{"compound": "4H-silicon carbide", "space_group": "P63mc", "system": "Zn_Si center, 4H, hex. Si site, net charge -2, 1E+20 defects/cc, excl. free-carrier scattering, orientation avg.", "method": "HSE06 (partly with r2SCAN force constants) + T-matrix and Boltzmann transport", "remark": "the same calculation in r2SCAN missed its lab check on dopants that give free carriers; from a small supercell, whose images affect the defect strongly", "lattice thermal conductivity at 300 K with defect scattering from the mass difference only [W/mK]": 265}